Formula & Space group & Case & Functional & Result \\
\hline
monoclinic Ag$_{3}$AsS$_{2}$Te$_{2}$ & C2 & - & r²SCAN & lowest Γ-point phonon frequency excluding acoustic modes (imaginary reported as negative) 32.68 cm^-1 \\
Cu3GeN & Pm-3m & - & PET-MAD-S 1.6 (machine-learned potential) & lowest Γ-point phonon frequency excluding acoustic modes (imaginary reported as negative) -70.37 cm^-1 \\
rhombohedral ZnCdMgSe$_{3}$ & R3m & - & PBEsol & lowest Γ-point phonon frequency excluding acoustic modes (imaginary reported as negative) 34.13 cm^-1 \\
cubic Ni$_{3}$Cr & Pm$\bar{3}$m & lattice fixed to that of CrIr$_{3}$ & MACE-MPA-0 (machine-learned potential) & lowest Γ-point phonon frequency excluding acoustic modes (imaginary reported as negative) 123.1 cm^-1 \\
YNiCuZn & R3m & - & PET-OMat-S (machine-learned potential) & lowest Γ-point phonon frequency excluding acoustic modes (imaginary reported as negative) 93.39 cm^-1 \\
CuIrSiS4 & Imma & - & PET-OMat-S (machine-learned potential) & lowest Γ-point phonon frequency excluding acoustic modes (imaginary reported as negative) 79.19 cm^-1; directionally averaged lattice thermal conductivity κ$_{L}$ at 300 K 10.43 W/(m·K); orientation-averaged phonon thermal conductivity at 300 K for isotopically pure material 10.51 W/(m·K) \\
tetragonal Ba$_{4}$SbBiO & I4mm & - & r²SCAN & lowest Γ-point phonon frequency excluding acoustic modes (imaginary reported as negative) 47.29 cm^-1 \\
trigonal Zn$_{5}$MgSe$_{2}$Te$_{4}$ & P3m1 & - & PBEsol & lowest Γ-point phonon frequency excluding acoustic modes (imaginary reported as negative) 23.57 cm^-1 \\
tetragonal Ga$_{2}$ZnAgLa & I$\bar{4}$m2 & - & HSEsol & lowest Γ-point phonon frequency excluding acoustic modes (imaginary reported as negative) 63.45 cm^-1 \\
CaCu2P2 & I4/mmm & - & PET-OMat-S (machine-learned potential) & lowest Γ-point phonon frequency excluding acoustic modes (imaginary reported as negative) -34.14 cm^-1 \\
rhombohedral magnesium nitride & R$\bar{3}$c & under 4 GPa & PBEsol & lowest Γ-point phonon frequency excluding acoustic modes (imaginary reported as negative) 225.0 cm^-1; directionally averaged lattice thermal conductivity κ$_{L}$ at 300 K 17.10 W/(m·K); phonon thermal conductivity κ$_{ph}$ in the plane normal to c at 300 K 16.65 W/(m·K); c-axis lattice thermal conductivity at 300 K 17.99 W/(m·K); orientation-averaged phonon thermal conductivity at 300 K for isotopically pure material 17.86 W/(m·K) \\
stannite SnHgCu$_{2}$Se$_{4}$ & I$\bar{4}$2m & strained +1.5% in shear between [001] and [110] & PBEsol & lowest Γ-point phonon frequency excluding acoustic modes (imaginary reported as negative) 36.16 cm^-1 \\
tetragonal Ba$_{2}$As & I4/mmm & ε$_{biax}$ = +3% in the (100) plane, all other strains zero & PBEsol & lowest Γ-point phonon frequency excluding acoustic modes (imaginary reported as negative) -31.35 cm^-1 \\
monoclinic Ga$_{4}$Se$_{3}$S$_{2}$ & C2/m & - & PBEsol & lowest Γ-point phonon frequency excluding acoustic modes (imaginary reported as negative) 65.61 cm^-1 \\
fct PtCo & - & under uniaxial strain of -1% in the [001] direction & PBEsol & lowest Γ-point phonon frequency excluding acoustic modes (imaginary reported as negative) 166.6 cm^-1 \\
In2Al2NP3 & Pmm2 & +1.5% uniaxial strain along [010] & r²SCAN & lowest Γ-point phonon frequency excluding acoustic modes (imaginary reported as negative) 72.20 cm^-1 \\
MgAlPSe & R3m & - & r²SCAN & lowest Γ-point phonon frequency excluding acoustic modes (imaginary reported as negative) 80.07 cm^-1 \\
tetragonal AuIrY$_{2}$C & P4/mmm & - & PBEsol & lowest Γ-point phonon frequency excluding acoustic modes (imaginary reported as negative) 14.48 cm^-1 \\
trigonal Bi$_{2}$Mg$_{2}$Sr & P$\bar{3}$m1 & - & PET-MAD-S 1.6 (machine-learned potential) & lowest Γ-point phonon frequency excluding acoustic modes (imaginary reported as negative) 56.30 cm^-1 \\
monoclinic N$_{2}$SeS$_{2}$O$_{2}$ & C2/c & under 2 GPa & r²SCAN+D3(BJ) & lowest Γ-point phonon frequency excluding acoustic modes (imaginary reported as negative) 30.03 cm^-1 \\
rhombohedral phosphorus & R$\bar{3}$m & under 2 GPa & PBEsol+D3(BJ) & lowest Γ-point phonon frequency excluding acoustic modes (imaginary reported as negative) 88.44 cm^-1 \\
tetragonal In$_{3}$BN$_{2}$P$_{2}$ & P$\bar{4}$m2 & biaxially strained by +1.5% in the (001) plane & PET-OMAD-S (machine-learned potential) & lowest Γ-point phonon frequency excluding acoustic modes (imaginary reported as negative) 74.94 cm^-1 \\
BaNiZnAl2 & I4mm & - & HISS & lowest Γ-point phonon frequency excluding acoustic modes (imaginary reported as negative) 90.24 cm^-1 \\
orthorhombic Al$_{2}$TaNb & Cmmm & - & PBEsol & lowest Γ-point phonon frequency excluding acoustic modes (imaginary reported as negative) 93.66 cm^-1 \\